DFT results

We ran r2SCAN on ruthenium cobalt nickel silicide (RuCo2Ni2Si10) (R3m) (-2.4% (0001) biaxial strain) and found that its volume is 13 Å³ per atom.
When BeCdO2 (I-42d) is calculated with RS-DDH, the computed band gap is 3.3 eV.